Calculations on initially bare GaAs(110), after adsorbing 11.8 Cl per nm² (1.35 nm² cell) with r2SCAN+rVV10 (remark: a rebuilt layer, which a real surface needn't reach; this method missed its lab check on level shifts) yield a valence band maximum of the slab relative to vacuum of -6.30 eV and a CBM of the slab vs. vacuum of -5.19 eV.
Calculations on the initial uptake of bis(ethylcyclopentadienyl)ruthenium after the inhibitor butylphosphonic acid (100 Pa; a full layer wherever it stays) on bare Ru(0001) as against amorphous HfO2 with 6.7 × 10¹⁴ OH/cm² (precursor at 10 Pa) with transition-state theory on rev-vdW-DF2//r2SCAN+rVV10 (no better than guessing on published processes) (remark: this method missed its lab check on sticking probabilities; first steps on ideal surfaces, not a film's selectivity; one patch of a glass that a learned potential made; this approach missed its lab check on selectivity; uptake on HfO2 is rough; uptake on Ru(0001) may be too low) yield a base-10 logarithm of the uptake rate on Ru(0001) relative to HfO2 at 150 °C of -55.2 and a base-10 logarithm of the uptake rate on Ru(0001) relative to HfO2 at 250 °C of -44.6.
With DFT (r2SCAN), we obtain for the point defect Mg_Si in beta-silicon nitride (net spin 2 μB at charge 0 and 1 μB at charge -1) (remark: depends on the cell's size; this method missed its lab check) an acceptor ionization energy (1-/0) of 0.27 eV and a (1-/0) thermodynamic transition level below the conduction band edge of 4.72 eV.
With PBE0-D3(BJ)//ωB97X-D3(BJ), we obtain for the electron-induced heterolysis SiH3(CF3) → SiH3⁺ + CF3⁻ in the gas phase (remark: not checked against measurements) a thermochemical reaction threshold ΔE(0 K) of 10.13 eV.
With rev-vdW-DF2, we obtain for Ru(10-15) with adsorbed CH3NH a q_ads (Bader) of -0.31 e, a work function change upon adsorption at one adsorbate per 1.35 nm² of -0.35 eV and a highest adsorbate normal-mode frequency (harmonic approximation) of 3371 1/cm.
Calculations on the aqueous cleavage of the Si-O bond of Si(CH3)2(OH)-OSi(OH)3 (a cluster model of a low-k organosilicate) by water (helped by H3PO4) (3 further explicit waters, etchant at 1 mol/L, associative path) with PBE0-D3(BJ)/SMD//B3LYP-D4 (remark: this method missed its lab check; in ωB97M-V/SMD it lies below a neighboring minimum, so is no barrier from that side) yield a G_rel of the Si–O bond-forming, H-transfer transition state TS1 (25 °C, zero at separated reactants) of 94.8 kJ mol⁻¹ and a relative Gibbs energy of TS2 (Si-O cleavage and H transfer, 25 °C, separated reactants = 0) of 103.4 kJ mol⁻¹.
With r2SCAN+rVV10 on rev-vdW-DF2 geometries, we obtain for an ordered monolayer of the thiol C12H10S (R-SH → RS* + H*, R = biphenyl-4-yl, H* on a surface anion) on bare monoclinic HfO2(001) (remark: this kind of calculation missed its lab check; at one density or more, includes a rearrangement of the surface) a packing density with the lower energy per molecule (2.53 vs. 3.79) of 2.53 molecules/nm².
Calculations on Ga_Ge at the ISF on the (111) plane in germanium in Fd-3m (charge 0, with its carrier, as in a heavily doped crystal) with r2SCAN (VASP) yield a relaxation volume far from the fault of -0.1 Å³.
With RPBE ΔSCF on r2SCAN+rVV10 geometries, we obtain for a surface Ir atom (bonded to 9 Ir, and to O of the adsorbate; level with the adsorbate-free surface's top heavy atom; one of 2 alike) beside intact adsorbed W(CO)6 on pristine Ir(111) (coverage 0.98 per nm²) (remark: its lab check passed, but had no case like this; at best metastable, as a reacted form is lower) an Ir 4f7/2 core-level binding energy relative to EF (calibrated against one experimental peak) of 60.58 eV and an Ir 4f7/2 binding energy shift relative to the substrate peak of -0.23 eV.
With DFT (r2SCAN), we obtain for the Ni-O pair (Ni on Cu's site and interstitial O) in Cu in Fm-3m (108-site supercell) a Ni–O distance in the lowest-energy configuration found of 1.87 Å.
Calculations on N_O in amorphous In-Ga-Zn-O (In:Ga:Zn = 3:2:1) (at an O site originally bonded to In at 2.08 Å, In at 2.13 Å, In at 2.27 Å) with hybrid DFT (HSE06) (remark: a learned potential made the glass; not checked against measurements, and a related check on crystals missed; one site in one model) yield a ΔE_rxn of O vacancy filling (½N2 reference, charge 0 → -1, EF = EC, negative when favored) of 0.72 eV and a ΔE_rxn of O vacancy filling (½N2 reference, charge +2 → -1, EF = EC, negative when favored) of 0.13 eV.
Calculations on the reaction HBr(g) → HBr(surface, split or whole) on HBr-treated amorphous InGaZnO4 (bare before treatment, 12.0 HBr/nm² adsorbed) (1.16 nm² cell) with RPBE//r2SCAN+rVV10 (remark: not checked against measurements; a rebuilt layer, which a real surface needn't reach; one patch of a glass that a learned potential made) yield a mean energy change of the reaction on going from zero to this coverage of -1.09 eV and a mean ΔE_rxn from 7.7 nm⁻² up to this coverage of -0.83 eV.
With scalar-relativistic PBE0, we obtain for an isolated pair of neutral Cu and Rb atoms (lowest electronic state found, head-on collision, by centre-of-mass energy) (remark: not checked against measurements) a r_min at 1 eV of 1.975 Å, a r_min at 3 eV of 1.796 Å, a r_min at 10 eV of 1.541 Å, a r_min at 30 eV of 1.294 Å, a r_min at 100 eV of 1.024 Å and a r_min at 300 eV of 0.805 Å.
Calculations on (111)-oriented Al3Sc with Al(CH3CH(CH2)CH3)2I adsorbed on its Al/Sc-terminated surface with detailed balance with unit sticking on optB88-vdW//rev-vdW-DF2 (remark: the same calculation in rev-vdW-DF2 missed its lab check on binding energies; an adsorbate has partly split; some starts fell apart, so it may be short-lived) yield a common logarithm of the desorption rate coefficient k_des in s⁻¹ at 200 °C of -3.3, a common logarithm of the desorption rate coefficient k_des in s⁻¹ at 300 °C of 0.6 and a common logarithm of the desorption rate coefficient k_des in s⁻¹ at 400 °C of 3.2.
With PBE0-D3(BJ)//ωB97X-D3(BJ), we obtain for gaseous Rh(CO)(NO) (name: carbonyl(nitrosyl)rhodium) (remark: not checked against measurements; the double hybrid and the other functionals disagree) an adiabatic ionization energy (AIE) of 8.33 eV and an EA_adiab of 1.23 eV.
Calculations on thermal ALD of Al3Ti on Al-terminated Al3Ti(110) from TiCpCl3, then Al(CH3)3, then H2 (doses: 10 Pa for 2 s then 100 Pa for 10 s then 100 Pa for 10 s, with 5 s purges) with a mean-field microkinetic model on RPBE//rev-vdW-DF2 (worse than guessing on published processes) (remark: this model missed its lab check; the model has no sink for the precursor's carbon, so any that stays limits growth; the cycles deposit an excess of the co-reactant's metal, with solid C favoured; the co-reactant alone keeps depositing its own metal) yield a net Al GPC at 400 °C of 6.7 atoms/nm² and a net Ti GPC at 400 °C of 0.00 atoms/nm².
Calculations on gaseous FeI2(CO)4⁺ (doublet, rearranged, cation of: tetracarbonyldiiodoiron) with ωB97X-D3(BJ) yield a net atomic charge of iron in the Hirshfeld scheme of -0.01 e, a partial charge per I atom (Hirshfeld) of 0.17 e, a Hirshfeld spin on Fe of 0.03 and a Hirshfeld spin density on each iodine atom of 0.48.
Calculations on an m-Hf0.5Zr0.5O2 (-111) slab in vacuum (P21/c, 10 cation layers) (Hf and Zr in alternate planes, bare) with r2SCAN+rVV10 (remark: not checked against measurements) yield an out-of-plane distance between metal-ion layers 7 and 8, numbered from the termination with the higher vacuum level of 3.149 Å, an out-of-plane distance between metal-ion layers 8 and 9, numbered from the termination with the higher vacuum level of 3.150 Å and an out-of-plane distance between metal-ion layers 9 and 10, numbered from the termination with the higher vacuum level of 3.165 Å.
Calculations on wurtzite AlN alloyed with B at 4.17% of the cation sites (stress-free, one quasi-random Al46B2N48 cell) with hybrid DFT (HSE06) (remark: this method missed its lab check) yield a computed band gap (counting any defect levels) of 5.66 eV.
Calculations on an In atom (with a share of the trapped electrons; neighbours O at 2.07, 2.11 and 2.13 Å; nearest metal In at 3.17 Å; 3.86 Å from the defect) at an O vacancy holding one H (charge -1; as H on metal; the missing O was bonded to 3 In; nearest metals In at 2.1 Å, In at 2.1 Å, In at 3.1 Å, In at 3.6 Å and Ga at 3.7 Å) in amorphous multicomponent oxide with In, Ga and Zn cations in a mole ratio of 10:1:1 with DFT (r2SCAN) (remark: such values missed their lab check, which had only other elements; a learned potential made the glass; it may ionize in a larger cell; metals trap two of the electrons, and in HSE06 such forms are almost never as stable as charge +1; includes a lasting rearrangement of the glass) yield a C_Q (e²qQ/h) of ¹¹⁵In of 192 MHz and an EFG asymmetry parameter η of 0.48.
Calculations on a C atom (bonded to 3 H and N; one of 6 alike) of intact adsorbed HfCp(NMe2)3 on pristine Rh(111) (coverage 1.01 per nm²) with r2SCAN on r2SCAN+rVV10 geometries yield a ground-state Bader charge of C of 0.28 e, a net Bader charge of the core-ionized carbon atom, core-hole charge included of -0.78 e, an increase in the adsorbate's Bader electron population with the core hole (an overestimate of the charge transfer) of 0.60 and a peak-to-peak variation of the initial-state carbon 1s shift among like atoms of 0.07 eV.
With r2SCAN+rVV10, we obtain for the P_S–V_S complex with the vacancy across the layer in free-standing monolayer 2H-WS2 (remark: not checked against measurements) a binding energy for neutral defects (energy cost of separating the pair) of 0.12 eV.
With r2SCAN ΔSCF on r2SCAN+rVV10 geometries, we obtain for a C atom (bonded to 3 H and C, and to Ru of the surface) of intact adsorbed acetylacetone (enol) on pristine RuAl (110) facet (coverage 1.00 per nm²) (remark: not checked against measurements) a core-level C 1s binding-energy shift (relative to C bonded to 3 H and C in gaseous Hacac, 1.50 Å from its heavy neighbour, after adding the adsorbate-free surface's work function) of -1.11 eV, an initial-state part of the C 1s shift (relative to C bonded to 3 H and C in gaseous Hacac, 1.50 Å from its heavy neighbour, after adding the adsorbate-free surface's work function) of 1.73 eV and a final-state (screening) part of the C 1s shift (relative to C bonded to 3 H and C in gaseous Hacac, 1.50 Å from its heavy neighbour, after adding the adsorbate-free surface's work function) of -2.84 eV.
With DFT (PBEsol), we obtain for Rh self-diffusion along the coincidence interface of Rh(111) with bcc Ta(110) (matched at 6:5 surface cells, rotated by 19.5°, Ta strained by -0.4% and -2.4%) (remark: the same calculation in r2SCAN missed its lab check; an idealized interface; metastable, as the host can rebuild around the defect) a rhodium vacancy formation energy of 1.79 eV.